DFT results

## LaPdSb2 (space group #129), (102)-oriented surface
r2SCAN+rVV10 results
electron work function: 3.97 eV

## V4GaN2 (space group #63), (110)-oriented surface
DFT (r2SCAN) results
electron work function: 3.79 eV

## Pd8InSb2 (space group #12), (51-1)-oriented surface
DFT (r2SCAN) results
electron work function: 4.75 eV

## SmNi2Sn2 (space group #129), (100)-oriented surface, spin-unpolarized
DFT (r2SCAN) results
electron work function: 4.22 eV

## Lu2Co3Al (space group #166), (11-23)-oriented surface
DFT (r2SCAN) results
electron work function: 3.59 eV

## HfZrIr (space group #69), (110)-oriented surface
DFT (r2SCAN) results
electron work function: 3.80 eV

## L10 TiGa, (100)-oriented surface
DFT (LDA) results
electron work function: 4.66 eV

## Sc4HfN5 (space group Immm), (103) surface
DFT (LDA) results
electron work function: 2.86 eV

## Ho3Tl5 (space group Cmcm), (111) surface
DFT (r2SCAN) results
electron work function: 3.95 eV

## ζ-Fe2N-type W2C, (101)-oriented surface
DFT (PBEsol) results
electron work function: 4.54 eV
measured: W2C (phase not stated): work function 4.58 eV (thermionic emission)

## Sr3Al2Si2 (space group #71), (001)-oriented surface
DFT (r2SCAN) results
electron work function: 1.79 eV

## La6Au2N (space group #14), (10-3)-oriented surface
DFT (r2SCAN) results
electron work function: 2.82 eV

## RbMo3Se3 (space group #176), (11-20)-oriented surface
DFT (r2SCAN) results
electron work function: 3.91 eV

## Ru2Ir3 (space group #15), (20-1)-oriented surface
DFT (r2SCAN) results
electron work function: 5.41 eV

## Ca2Pt2Ge (space group C2/c), (11-1) surface
DFT (LDA) results
electron work function: 3.37 eV

## Y2ReAl3 (space group #166), (20-25)-oriented surface
r2SCAN+rVV10 results
electron work function: 3.53 eV

## Pd3Te2 (space group #63), (130)-oriented surface
DFT (r2SCAN) results
electron work function: 4.75 eV

## Sr3Ag2Sn3 (space group #63), (041)-oriented surface
r2SCAN+rVV10 results
electron work function: 2.67 eV

## Hf3InN (space group #63), (041)-oriented surface
DFT (PBEsol) results
electron work function: 4.28 eV

## GdNiAl2 (space group Cmcm), (130) surface
DFT (r2SCAN) results
electron work function: 3.68 eV

## GaMo3Te3 (space group #176), (10-10)-oriented surface
r2SCAN+rVV10 results
electron work function: 4.16 eV

## WPt (space group #227), (110)-oriented surface
DFT (r2SCAN) results
electron work function: 4.78 eV

## DyIr2Si2 (space group #139), (105)-oriented surface
DFT (r2SCAN) results
electron work function: 4.05 eV

## Hf4N5 (space group #12), (101)-oriented surface
DFT (r2SCAN) results
electron work function: 2.81 eV